Computed values

Calculations on Gd12Mg3Al10Si6O48 (R-3) with r²SCAN yield a theoretical density of 5.86 g/cm^3, an E$_{hull}$ (compound itself excluded from the hull) of 38 meV/atom and an E$_{coh}$ of 6.63 eV/atom. With r²SCAN, we obtain for Li$_2$GaRhTi$_2$O$_8$ (P4$_3$2$_1$2, tetragonal) an average volume per atom of 10.4 Å3/atom.